Computed values

At the rev-vdW-DF2 level, the surface reaction Ir(CH2CHCH2)2* + O* ⟶ Ir(CH2CHCH2)* + CH2CH(CH2)O* on the Ir(100) slab (remark: this method missed its lab check; only an estimate, as no saddle converged) shows a barrier height from the separately adsorbed reactants of 3.01 eV. At the RPBE//rev-vdW-DF2 level, the reaction SiH4* + Cl* → SiH3* + HCl* on Ni/Si-terminated NiSi(111) precovered with 6.9 Cl per nm² (lateral cell area: 1.16 nm²) (remark: the layer rearranges into a higher form than its reference, and a lower one may exist; the surface itself rearranges; DFT didn't follow the whole path) shows a barrier height from the separately adsorbed reactants of 1.61 eV. At the rev-vdW-DF2 level, the reaction Rh(C2H4)2(Cp)* + O* → Rh(C2H4)2* + cyclo[CH(O)CHCHCHCH]* on Rh(111) precovered with 10.2 O per nm² (lateral cell area: 1.57 nm²) (remark: this method missed its lab check on clean surfaces' barriers; includes a transfer of charge that depends on the cell, and is probably overstated; only an estimate, as no saddle converged) shows a barrier height from the separately adsorbed reactants of 1.58 eV. At the RPBE//rev-vdW-DF2 level, the surface reaction CCHCHCHCCHCHC* + O* ⟶ CCHCHCCCHCHC* + OH* on the Pt(111) slab shows a barrier height from the separately adsorbed reactants of 0.76 eV.